Within GGA-PBEsol, Cr3Fe2Pt (No. 156) is found to have a magnetic moment per atom of 0.04 μB/atom.

NpIr2Ge2 (No. 139) was studied in GGA-PBEsol, where its formation energy per atom equals -0.34 eV/atom.